Computed values

According to r²SCAN, BaCa3O4 (space group Cmmm) has a cell volume per atom of 15.7 Å³/atom.